DFT results

Task: estimate the r²SCAN+rVV10 result for the band of the rock of CH3 bonded to Si (mixed with the motion of the slab's own bonds; the highest in wavenumber of 3 such; 4 modes per cell) at the reacting site before the step O-H* + HfCl4 → O-HfCl3* + HCl on α-cristobalite SiO2(101) with a trimethylsiloxy grafting density of 2.4 nm⁻² and 2.4 OH groups per nm² (cell area 1.6 nm²) (remark: such values missed their lab check in r2SCAN+rVV10; one of several forms of this termination; less sure, as it couples to atoms that were held).
Answer: intensity-weighted harmonic frequency ΣI_iω_i/ΣI_i 817 cm^-1 and harmonic wavenumber ν̃ of the deuterated analogue (D instead of H) 692 cm^-1